DFT results

r2SCAN gives Ta3C2N (space group No. 40) a mean distance from C to its 5 nearest neighbours of 2.179 Å.